Computed values

formula & case & theory & remark & longest molybdenum-carbon bond length in the adsorbate [angstrom] & intra-adsorbate C–C bond length [angstrom] \\
\hline
Mo(C₆H₆)₂ on Mo(321) with 10.8 preadsorbed O atoms per nm² & slab cell with a surface area of 1.67 nm² & rev-vdW-DF2 & includes a transfer of charge that depends on the cell, and is probably overstated; an adsorbed state may be short-lived; it may split as it lands & 2.28 & 1.42 \\